First-principles data

We ran r²SCAN+rVV10 on Ir2WO7 (space group P21) and found that its crystallographic density Dx is 10.26 g cm⁻³, its energy relative to the most stable decomposition products is 32 meV per atom, its energy of cohesion is 5.85 eV/atom and its density of states at the Fermi level is 0.31 per eV per atom.
When rhombohedral SrGe4 (space group R-3m, rhombohedral) is calculated with r2SCAN, the incompressibility is 57 GPa.